Calculated properties

[r²SCAN+D3(BJ)] Mo2SSe3 (space group Imm2), +1% biaxial strain in the (010) plane: lattice constant a = 3.302 Å, lattice constant b = 25.61 Å, lattice constant c = 5.719 Å, density = 6.330 g/cm³, mean distance to the nearest neighbour = 2.490 Å, shortest distance from S to its first shell of neighbours = 2.411 Å
[r2SCAN meta-GGA] strontium hafnium oxide SrHfO3 (space group P4/mbm): lattice constant a = 5.739 Å, lattice constant c = 4.137 Å, density = 7.657 g/cm³, mean distance to the nearest neighbour = 2.181 Å, shortest distance from Hf to another atom = 2.067 Å [lab value: SrHfO3 (orthorhombic perovskite, Pnma): density = 7.6 g/cm³]
[GFN1-xTB (tight binding)] ordered Sn0.2Si0.8C (space group P3m1), -3% strain along the [1-100] axis, no transverse cell relaxation: theoretical band gap = 1.59 eV
[DFT (PBE)] mercury tin bromide Hg2SnBr6, 2D form: electron affinity = 4.80 eV
[DFT (PBE)] Al2In2BiAs2Sb (space group Pmm2), -3% strain along the [010] axis, no transverse cell relaxation: energy relative to the unstrained cell = 6.975 meV/atom, uniaxial stress, positive in tension = -2.566 GPa
[MS2] hafnium platinum sulfide HfPtS4 (space group P2/m): mean electron mass = 0.45 electron masses
[PBE+D3] zinc-blende AlP (space group F-43m), +1% biaxial strain in the (001) plane: mean electronic relative permittivity = 8.132, long-wavelength refractive index (mean over directions) = 2.852, birefringence (extraordinary less ordinary index) = -0.019 [lab value: unstrained AlP (F-43m): refractive index = 3.03 (near band-gap wavelength); unstrained AlP (cubic, F-43m): electronic permittivity = 7.4]
[r2SCAN meta-GGA] CaHgC2O6 (space group R-3): hole mass (harmonic mean over directions) = 1.885 m_e
[DFT (PBE)] In2GaSb3Se9, 2D form: hole mass (harmonic mean over directions) = 0.389 m_e
[DFT (PBE)] Ti3BC2 (space group I4/mmm), 16 GPa: volume = 9.9 Å³ per atom
[PET-OMat-S (machine-learned potential)] intermetallic PtNiCu2Al4 (space group Pmmm), under biaxial strain of -1% in the (001) plane: volume = 13.3 Å³ per atom
[PBE+D3(BJ)] TaReS4 (space group P-6m2): energy of formation = -0.79 eV per atom